Computed values

When Nb on Zr's site next to Y on Zr's site in monoclinic ZrO2 (space group P21/c) (charge +1, spin 1/2, about C1 symmetry, nucleus: Zr with 7 O at 2.07 to 2.19 Å, 2.19 Å from the atom with the most spin) is calculated with DD-PBE0 on HSE06 geometries (remark: the isotropic part is numerically unsure by about 3 MHz; the isotropic part lacks core polarization), the isotropic ⁹¹Zr HFCC is 9.87 MHz.